Calculated properties

the transition state of the gas-phase insertion NbH3Cp2 + SiH2 → NbH2(SiH3)Cp2, singlet path | ωB97X-D3(BJ) | Nb-H distance (breaking bond): 1.88 Å | Nb-H Mayer bond order (breaking bond): 0.45 | Nb-Si distance (forming bond): 2.90 Å | Nb-Si Mayer bond order (forming bond): 0.63 | Si-H distance (forming bond): 1.63 Å | Si-H Mayer bond order (forming bond): 0.50
ligand-exchange pathway from NbI5 + BH3 to NbHI4 + BH2I in the gas phase | ωB97X-D3(BJ) | Nb-H distance (new bond in the first product): 1.69 Å | Nb-H Mayer bond order (new bond in the first product): 0.92 | Hirshfeld charge on the Nb in the first product: 0.45 e | B-I distance (new bond in the second product): 2.10 Å | B-I Mayer bond order (new bond in the second product): 1.36 | Hirshfeld charge on the B in the second product: 0.12 e
ligand-exchange pathway from Nb(CH3)3Cl2 + AlH3 to NbH(CH3)2Cl2 + AlH2(CH3) in the gas phase | ωB97X-D3(BJ) | Nb-H distance (new bond in the first product): 1.72 Å | Nb-H Mayer bond order (new bond in the first product): 0.97 | Hirshfeld charge on the Nb in the first product: 0.74 e | Al-C distance (new bond in the second product): 1.95 Å | Al-C Mayer bond order (new bond in the second product): 1.07 | Hirshfeld charge on the Al in the second product: 0.52 e
ligand-exchange pathway from Nb(CH3O)5 + Si2H6 to NbH(CH3O)4 + CH3OSiH2SiH3 in the gas phase | ωB97X-D3(BJ) | Nb-H distance (new bond in the first product): 1.77 Å | Nb-H Mayer bond order (new bond in the first product): 0.95 | Hirshfeld charge on the Nb in the first product: 0.90 e | Si-O distance (new bond in the second product): 1.65 Å | Si-O Mayer bond order (new bond in the second product): 1.14 | Hirshfeld charge on the Si at the reaction site in the second product: 0.29 e